Within r2SCAN, Sr2PtAs2 in No. 12 is found to have a bulk modulus of 59 GPa.
VSe5 in No. 63 was studied in r2SCAN+D4, where its volume equals 24 Å³/atom.
PaHfTc2(210) in No. 225 was studied in r2SCAN+rVV10, where its surface energy equals 2.2 J/m2.
The (112) surface of SrAg2Sn2 in I4/mmm was studied in r2SCAN, where its surface energy equals 0.7 J/m2.
Ag2HgSnTe2Se2 in C2 was studied in HSE06, where its computed least direct gap equals 0.52 eV and its computed band gap with spin-orbit coupling equals 0.34 eV.
Within HSEsol, Ag8InGa7Te8S8 in P1 is found to have a computed band gap of 1.5 eV.
Within r2SCAN, YPdCu in No. 51 is found to have a volume of 19 Å³/atom.
cubic Laves phase NdIr2(331) was studied in PBEsol, where its work function equals 3.6 eV.
Within r2SCAN, ZrNi2Si2 in I4/mmm is found to have an elongation of the equilibrium shape of 1, a flatness of the equilibrium shape of 1.28, a mean surface energy of the equilibrium shape of 1.95 J/m², a formation energy of a 5 nm particle of -0.629 eV per atom and a sphericity of the equilibrium shape of 0.92.
Within G₀W₀@r2SCAN (with r2SCAN's spin-orbit coupling added), BeGeAsP in No. 9 is found to have a computed least direct gap by G0W0 with spin-orbit coupling of 1.88 eV and a computed excess of the least direct gap over the band gap by G0W0 with spin-orbit coupling of 0.34 eV.
KCaCl3 in Pnma was studied in r2SCAN+rVV10, where its volume equals 28 Å³/atom.
Ce2SeS in P4/mmm was studied in r2SCAN, where its computed band gap equals 0.0 eV.
Within r2SCAN+rVV10, Li2NiOF2 in No. 129 is found to have a density of 4.17 g/cm³, an energy above competing phases of 43 meV/atom and a cohesive energy of 4.63 eV/atom.
Within evGW0 from r2SCAN, NiSi3P4 in No. 121 is found to have a least direct gap by evGW0 of 0.86 eV.
Within HSE06, Sr3Ga2N4 in No. 52 is found to have a computed band gap of 2.8 eV.
Ti3V3Ge5(20-1) in No. 12 was studied in r2SCAN, where its work function equals 4.9 eV.